Q: What does r²SCAN give for Cs4AgCl3 (space group Pm-3m)?
A: The density is 3.40 g/cm3 and the energy above the convex hull of competing phases is 65 meV atom⁻¹.

Q: What does PBEsol with the coupling to phonons give for Zr2Nb2In (space group P4/nmm)?
A: The linear specific heat coefficient is 22.74 mJ/(mol K²).